Computed values

r²SCAN+U gives Rb3Y2PuO6 (space group C2/m) an electron occupation of the 5f subshell per plutonium atom of 5.3, a DOS-weighted average of E − E_VBM over occupied Pu 5f states of -0.59 eV, an electron occupation of the 2p subshell per oxygen atom of 5.0 and a DOS-weighted average of E − E_VBM over occupied O 2p states of -3.64 eV.
r2SCAN predicts that TiNbGe (space group P4/nmm) has an electron occupation of the 3d subshell per titanium atom of 3.0, an occupied Ti 3d band center relative to the Fermi level of -1.61 eV, an electron occupation of the 4d subshell per niobium atom of 4.3, an occupied Nb 4d band center relative to the Fermi level of -2.35 eV, an electron occupation of the 4s subshell per germanium atom of 1.3 and an occupied Ge 4s band center relative to the Fermi level of -9.50 eV.
r2SCAN gives LaY2Cu (space group P4mm) an electron occupation of the 5d subshell per lanthanum atom of 2.4, an occupied La 5d band center relative to the Fermi level of -1.30 eV, an electron occupation of the 4f subshell per lanthanum atom of 0.1, an occupied La 4f band center relative to the Fermi level of -1.01 eV, an electron occupation of the 4d subshell per yttrium atom of 2.0 and an occupied Y 4d band center relative to the Fermi level of -1.13 eV.
r2SCAN predicts that Mg2CuZn (space group P4/mmm) has an electron occupation of the 3d subshell per copper atom of 9.9, an occupied Cu 3d band center relative to the Fermi level of -3.28 eV, an electron occupation of the 3d subshell per zinc atom of 10 and an occupied Zn 3d band center relative to the Fermi level of -7.72 eV.
r2SCAN predicts that Pd4Ag4Au5 (space group I4/m) has an electron occupation of the 4d subshell per palladium atom of 9.4, an occupied Pd 4d band center relative to the Fermi level of -2.07 eV, an electron occupation of the 4d subshell per silver atom of 9.9, an occupied Ag 4d band center relative to the Fermi level of -4.38 eV, an electron occupation of the 5d subshell per gold atom of 9.8 and an occupied Au 5d band center relative to the Fermi level of -4.14 eV.
r²SCAN+U+rVV10 gives CsCoRhCl6 (space group C2) an electron occupation of the 3p subshell per chlorine atom of 5.5 and a DOS-weighted average of E − E_VBM over occupied Cl 3p states of -2.64 eV.
r²SCAN+U gives Cu2Cd(SeO3)2Cl2 (space group C2/c) an electron occupation of the 3d subshell per copper atom of 9.2, a DOS-weighted average of E − E_VBM over occupied Cu 3d states of -3.32 eV, an electron occupation of the 4d subshell per cadmium atom of 10, a DOS-weighted average of E − E_VBM over occupied Cd 4d states of -6.83 eV, an electron occupation of the 4p subshell per selenium atom of 2.1 and a DOS-weighted average of E − E_VBM over occupied Se 4p states of -4.90 eV.
r2SCAN predicts that Pd7Ge2Bi (space group I4/mmm) has an electron occupation of the 6s subshell per bismuth atom of 1.7, an occupied Bi 6s band center relative to the Fermi level of -11.33 eV, an electron occupation of the 6p subshell per bismuth atom of 3.1 and an occupied Bi 6p band center relative to the Fermi level of -4.22 eV.